1. Al(C$_{2}$H$_{4}$)(C$_{2}$H$_{5}$)$_{2}$ + CHF$_{3}$ abstraction channel of the gas-phase Al(C$_{2}$H$_{5}$)$_{3}$ + CF$_{3}$ reaction: transition-state theory with Eckart tunneling on ωB97M-V//ωB97X-D3(BJ) decadic logarithm of the fraction of reactive collisions in the infinite-pressure limit at 100 °C -6.6, decadic logarithm of the fraction of reactive collisions in the infinite-pressure limit at 200 °C -6.4, decadic logarithm of the fraction of reactive collisions in the infinite-pressure limit at 300 °C -6.2, decadic logarithm of the fraction of reactive collisions in the infinite-pressure limit at 400 °C -6.0